First-principles data

crystal, case, functional, remark, shortest adsorbate–surface F–Ti distance [Å], shortest adsorbate–surface C–O distance [Å], largest-magnitude change in C-C bond length on adsorption (signed) [Å], largest Δd(C-F) on adsorption [Å]
hexafluorobutadiene adsorbed on bare rutile TiO2(110), "coverage 0.87 per nm², intact", r2SCAN+rVV10, "the gap nearly closes, so it's sensitive to the cell and method", 2.57, 1.35, 0.183, 0.049